MgAuGa2 in P63mc, no spin / DFT-r2SCAN / calculated density: 8.11 g/cc / atomisation energy per atom: 2.88 eV per atom / D(EF): 0.301 per eV per atom
Sr3SnO4(O2) in P21/c / DFT-r2SCAN / calculated density: 5.31 g/cc / energy relative to competing phases: 29 meV per atom / atomisation energy per atom: 5.02 eV per atom
In3Pd4Sb5 in P-43m / DFT-r2SCAN / calculated density: 8.31 g/cc / energy relative to competing phases: 68 meV per atom / atomisation energy per atom: 3.37 eV per atom / D(EF): 0.35 per eV per atom
thallium(I) metavanadate (TlVO3) in Pma2 / DFT-r2SCAN / calculated density: 5.96 g/cc / energy relative to competing phases: 19 meV per atom / atomisation energy per atom: 5.14 eV per atom; vs measured: TlVO3 (Pbcm): density = 6.09 g/cm³ (290 K)